Calculated properties

At the r²SCAN level, Cu2MnTiS4 in I-42m shows a field gradient Vzz (Cu) of -1.00 ×10²¹ V/m², a field gradient's asymmetry (Cu) of 0.02, a quadrupole coupling size (Cu) of 5.33 MHz, a highest NQR line (Cu) of 2.66 MHz, a field gradient Vzz (Mn) of 1.68 ×10²¹ V/m² and a field gradient's asymmetry (Mn) of 0.01.

According to r²SCAN, Cu3 Fe1 Ti8 in P4/mmm has a field gradient Vzz (Fe) of 0.86 ×10²¹ V/m² and a field gradient's asymmetry (Fe) of 0.00.